tantalum vanadium oxide (TaVO5) (space group P-1) / SCAN+rVV10 (remark: doubtful: it includes the strain energy of another functional's geometry) / ΔE_f -2.82 eV atom⁻¹
Sr-Pd compound SrPd12 (space group Immm), Cu_Pd center (site 2 of 3), 1 out of 24 / r2SCAN meta-GGA / DOS within ~0.4 eV of E_F 1.200 states/eV per atom
Mg-Rh-Ga compound Mg4RhGa (space group I4/mcm), V_Ga⁰ center, 24 atoms/cell / mBEEF / DOS within ~0.4 eV of E_F 0.400 states/eV per atom
InLaOSe2 (space group Aem2), (110) face, 10.6 Å slab / r2SCAN meta-GGA / ionisation energy 5.62 eV
pyrite-type magnesium ditelluride, (110) face, 12.4 Å slab / GGA-PBEsol / ionisation energy 4.75 eV
Ir4PbGe3 (space group Pm) / r²SCAN-L (remark: doubtful: it includes the strain energy of another functional's geometry) / ΔE_f -0.13 eV atom⁻¹
Na3SbCo2O6 (space group C2/m) / HISS / net spin moment 0.50 μB per atom
CsCl-type RuV, Zr_V center, 1 out of 16 / HSE06 hybrid DFT / substitutional energy -0.42 eV
FeCd4OSe4 (space group I-4) / r²SCAN+rVV10 / DOS within ~0.4 eV of E_F 0.133 states/eV per atom / spin polarization near the Fermi level -94.88 % / highest spin moment of any atom 3.439 μB
ScZrF6 (space group Fm-3m), Lu substituting for Zr, 1 in 4 / r2SCAN meta-GGA / substitutional energy -2.86 eV
magnesium mercury selenide (Mg2HgSe3) (space group Cc) / r²SCAN+SOC / effective mass of electrons 0.18 mₑ
HfPd12In3 (space group P4/mmm), Pt substituting for Pd (site 2 of 5), 1 in 24 / WC / DOS within ~0.4 eV of E_F 0.637 states/eV per atom
skippenite (Bi2Se2Te) / rVV10 / unit-cell edge length a 4.326 Å / cell parameter along the c axis 29.69 Å [experiment: a = 4.183, c = 29.12 Å (skippenite)]
ruthenium (space group R-3m), H_i⁰ center, 36-atom supercell, elemental reference states / r²SCAN+D3(BJ)-ATM+SOC (remark: doubtful: it includes the strain energy of another functional's geometry) / ΔE_f 0.24 eV
Sb2OS2 (space group Cmc21), (110) surface, 14.8 Å film / r2SCAN meta-GGA / electron affinity (EA) 3.98 eV
Mn2BaPAs (space group I4mm), (100) face, 7.6 Å slab / HSE06 hybrid DFT / DOS within ~0.2 eV of E_F 0.340 states/eV per atom / spin polarization near the Fermi level 24.63 % / highest spin moment of any atom 3.681 μB